HSE06-D3(BJ)//r2SCAN+rVV10 gives the etch step (*Ge)2(*SiH)Ge• + FNO(g) → (*Ge)2(*SiH)GeF + NO(g) (the dangling bond taking F from FNO) on Si0.5Ge0.5(100)-(2×1), with one H on each dimer atom (1.22 nm² cell) (remark: its k-points omit Γ, so the gap may be too wide; one random arrangement of the alloy) a calculated HOMO–LUMO gap of the thin slab before the step, including surface states of 1.24 eV, a slab HOMO energy vs. vacuum before the reaction step of -5.15 eV, a LUMO level of the slab before the etch step (E_vac = 0) of -3.92 eV, a calculated thin-slab band gap including surface states after the reaction step and removal of any gaseous product of 2.04 eV, an E_HOMO − E_vac of the slab (after the step, any gaseous product desorbed) of -5.60 eV and a vacuum-referenced energy of the slab's lowest unoccupied state after reaction and desorption of any volatile product of -3.56 eV.